DFT results

compound & symmetry & method & remark & result \\
\hline
intermetallic AgCo₄Ni₃ & P3m1, No. 156 & HSEsol & - & calculated energy gap 0.00 eV \\
CuAgSb2N4 & I-4 & r2SCAN & doubtful & lattice constant c 9.314 Å; average of the 4 shortest interatomic distances from the Sb site 2.021 Å \\
lead bismuth oxide (PbBi₂O₄) & C2/m, No. 12 & MACE-MPA-0 (machine-learned potential) & - & V/N 19.5 Å³/atom \\
ScPtAg2 & P4/mmm & HSE06 & - & elastic tensor component C13 91.05 GPa; elastic tensor component C33 129.6 GPa; elastic tensor component C44 23.50 GPa; isotropic Poisson ratio (VRH) 0.405; vL (polycrystal) 3.691 km s⁻¹; polycrystalline shear wave velocity 1.477 km s⁻¹ \\